GeSi7 in R3m, Ga dopant on a Si site (Ga_Si) (site 1 of 7), substituted fraction x = 1/28 | DFT (LDA) (remark: doubtful: it includes the strain energy of another functional's geometry) | energy of substitution: 0.46 eV
α-Sn, substitutional Ga dopant (Ga_Sn), substituted fraction x = 1/32 | DFT-PBEsol (remark: doubtful) | energy of substitution: -0.08 eV
C15 Fe2Hf in Fd-3m, Pt dopant on a Fe site (Pt_Fe), substituted fraction x = 1/16 | DFT-r2SCAN (remark: doubtful: it includes the strain energy of another functional's geometry) | energy of substitution: -1.27 eV
MgScGaO4 in R3m, In substituting for Mg, 1 in 4 | DFT-PBEsol | energy of substitution: 4.18 eV